Calculated properties

Formula; Symmetry; Case; Functional; Result
TiTaGeSi₃; C222, No. 21; (010) plane strained biaxially by -4.5%; PBEsol; "D(E) averaged from about 0.4 eV below to about 0.4 eV above EF 0.290 states/eV per atom; energy difference ΔE with respect to the unstrained lattice 99.07 meV atom⁻¹; direction-averaged in-plane stress σip (positive for tension) -26.29 GPa"
CdIn; Pmmn, No. 59; (001) plane strained biaxially by -4.5%; PBEsol; "unit-cell edge length a 3.076 Å; lattice parameter b 4.206 Å; c lattice constant 7.077 Å; mass density 8.241 g cm⁻³; mean NN distance 3.062 Å; shortest In nearest-neighbour distance 3.076 Å"
PbSnBr₂I₂; Pm, No. 6; -; rev-vdW-DF2; formation enthalpy -0.96 eV/atom
CdHgSTe; P2, No. 3; -; PBE; hole eff. mass (directional harmonic avg.) 0.545 m₀